Sr2PdScO6 [P21/c] by r2SCAN -> field gradient Vzz (Sr) -3.37 ×10²¹ V/m², field gradient's asymmetry (Sr) 0.80, quadrupole coupling size (Sr) 24.8 MHz, highest NQR line (Sr) 3.91 MHz, field gradient Vzz (Sc) 0.23 ×10²¹ V/m², field gradient's asymmetry (Sc) 0.45
Ba2RhAu [Amm2] by r2SCAN -> field gradient Vzz (Rh) 3.94 ×10²¹ V/m², field gradient's asymmetry (Rh) 0.35
Y3NS3 [Pnma] by r2SCAN -> field gradient Vzz (N) 1.15 ×10²¹ V/m², field gradient's asymmetry (N) 0.79, quadrupole coupling size (N) 0.567 MHz, highest NQR line (N) 0.537 MHz
BiNiIO6 [P-31c] by r2SCAN -> field gradient Vzz (O) 13.8 ×10²¹ V/m², field gradient's asymmetry (O) 0.57, quadrupole coupling size (O) 8.56 MHz, highest NQR line (O) 2.43 MHz
CrNbF6 [P-1] by r²SCAN+U -> field gradient Vzz (Cr) -5.28 ×10²¹ V/m², field gradient's asymmetry (Cr) 0.23, quadrupole coupling size (Cr) 19.2 MHz, highest NQR line (Cr) 9.66 MHz, field gradient Vzz (Nb) 4.62 ×10²¹ V/m², field gradient's asymmetry (Nb) 0.11
RbBaMoF6 [P-31c] by r²SCAN+U -> field gradient Vzz (Rb) 6.49 ×10²¹ V/m², field gradient's asymmetry (Rb) 0.00, quadrupole coupling size (Rb) 21.0 MHz, highest NQR line (Rb) 10.5 MHz, field gradient Vzz (Ba) 14.9 ×10²¹ V/m², field gradient's asymmetry (Ba) 0.00
Sr5PbO6 [C2/m] by r2SCAN -> field gradient Vzz (Pb) 0.72 ×10²¹ V/m², field gradient's asymmetry (Pb) 0.19
(NO2)AsF6 [C2/m] by r²SCAN+rVV10 -> field gradient Vzz (As) -0.61 ×10²¹ V/m², field gradient's asymmetry (As) 0.65, quadrupole coupling size (As) 4.55 MHz, highest NQR line (As) 2.43 MHz, field gradient Vzz (N) 0.23 ×10²¹ V/m², field gradient's asymmetry (N) 0.87
Ni7Ge [Fm-3m] by r2SCAN -> field gradient Vzz (Ge) 0.00 ×10²¹ V/m²
ScMnP [Pnma] by r2SCAN -> field gradient Vzz (Sc) -1.30 ×10²¹ V/m², field gradient's asymmetry (Sc) 0.33, quadrupole coupling size (Sc) 6.90 MHz, highest NQR line (Sc) 1.46 MHz, field gradient Vzz (Mn) 1.38 ×10²¹ V/m², field gradient's asymmetry (Mn) 0.68
Pd7InSb2P2 [I4/mmm] by r2SCAN -> field gradient Vzz (In) 1.38 ×10²¹ V/m², field gradient's asymmetry (In) 0.00, quadrupole coupling size (In) 25.7 MHz, highest NQR line (In) 4.29 MHz, field gradient Vzz (Sb) -8.66 ×10²¹ V/m², field gradient's asymmetry (Sb) 0.00
ZrTiO4 [Cmmm] by r2SCAN -> field gradient Vzz (Zr) -4.81 ×10²¹ V/m², field gradient's asymmetry (Zr) 0.18, quadrupole coupling size (Zr) 20.5 MHz, highest NQR line (Zr) 6.10 MHz, field gradient Vzz (Ti) 4.00 ×10²¹ V/m², field gradient's asymmetry (Ti) 0.11
Y3Mg3PdCuZn [P-6] by r2SCAN -> field gradient Vzz (Y) 3.11 ×10²¹ V/m², field gradient's asymmetry (Y) 0.00, field gradient Vzz (Mg) -0.17 ×10²¹ V/m², field gradient's asymmetry (Mg) 0.95, quadrupole coupling size (Mg) 0.818 MHz, highest NQR line (Mg) 0.218 MHz
Sr5Ca3Te8 [R-3m] by r²SCAN+rVV10 -> field gradient Vzz (Ca) 0.119 ×10²¹ V/m², field gradient's asymmetry (Ca) 0.85, quadrupole coupling size (Ca) 0.118 MHz, highest NQR line (Ca) 0.023 MHz
Rb3K3Te4S2 [P-62m] by r²SCAN+rVV10 -> field gradient Vzz (Rb) -1.57 ×10²¹ V/m², field gradient's asymmetry (Rb) 0.25, quadrupole coupling size (Rb) 5.07 MHz, highest NQR line (Rb) 2.56 MHz, field gradient Vzz (K) -0.40 ×10²¹ V/m², field gradient's asymmetry (K) 0.34
Rb2PbP2O7 [C2/c] by r2SCAN -> field gradient Vzz (P) 6.44 ×10²¹ V/m², field gradient's asymmetry (P) 0.11
Sc2Ni4Zn3 [Cmce] by r2SCAN -> field gradient Vzz (Sc) 2.56 ×10²¹ V/m², field gradient's asymmetry (Sc) 0.09, quadrupole coupling size (Sc) 13.6 MHz, highest NQR line (Sc) 2.91 MHz
ScNbAs [Pnma] by r2SCAN -> field gradient Vzz (Sc) 0.85 ×10²¹ V/m², field gradient's asymmetry (Sc) 0.63, quadrupole coupling size (Sc) 4.50 MHz, highest NQR line (Sc) 0.924 MHz, field gradient Vzz (Nb) -3.20 ×10²¹ V/m², field gradient's asymmetry (Nb) 0.23
Zn3TeO6 [C2/c] by r2SCAN -> field gradient Vzz (Te) -6.04 ×10²¹ V/m², field gradient's asymmetry (Te) 0.16
Ga3PSe3 [Pmn21] by r2SCAN -> field gradient Vzz (P) 0.29 ×10²¹ V/m², field gradient's asymmetry (P) 0.90
K4SnO4 [P-1] by r2SCAN -> field gradient Vzz (Sn) -3.63 ×10²¹ V/m², field gradient's asymmetry (Sn) 0.54
RbFeCl3 [C2/c] by r²SCAN+U -> field gradient Vzz (Rb) 1.42 ×10²¹ V/m², field gradient's asymmetry (Rb) 0.39, quadrupole coupling size (Rb) 4.58 MHz, highest NQR line (Rb) 2.35 MHz, field gradient Vzz (Fe) 18.8 ×10²¹ V/m², field gradient's asymmetry (Fe) 0.27
Zr3Ir2AuAl3 [P-62m] by r2SCAN -> field gradient Vzz (Zr) 7.25 ×10²¹ V/m², field gradient's asymmetry (Zr) 0.06, quadrupole coupling size (Zr) 30.9 MHz, highest NQR line (Zr) 9.25 MHz, field gradient Vzz (Al) 1.98 ×10²¹ V/m², field gradient's asymmetry (Al) 0.80
Ta6MnRu5 [Immm] by r2SCAN -> field gradient Vzz (Mn) 0.20 ×10²¹ V/m², field gradient's asymmetry (Mn) 0.58, quadrupole coupling size (Mn) 1.58 MHz, highest NQR line (Mn) 0.449 MHz